Simulation summary

DFT-PBE predicts that orthorhombic TiMoO4F2 in Pmmm, no. 47 (at 2 GPa) has a volume per atom of 14 Å³/atom.
DFT-PBEsol gives chalcopyrite ZnSiAs2 in I-42d (-1% biaxial strain in the (100) plane) (remark: doubtful) an average in-plane stress (tensile positive) of -1.417 GPa.
WC predicts that palmierite-type Sr3P2O8 has a directionally averaged hole effective mass (harmonic mean) of 1.855 mₑ.
DFT-PBEsol gives rhombohedral Al2PAs in R3m, no. 160 a directionally averaged hole effective mass (harmonic mean) of 0.305 mₑ, a shear modulus (VRH average) of 42.49 GPa, a Young's modulus (Voigt–Reuss–Hill average) of 108.1 GPa, an elastic stiffness constant C11 of 144.2 GPa and an elastic stiffness constant C12 of 51.16 GPa.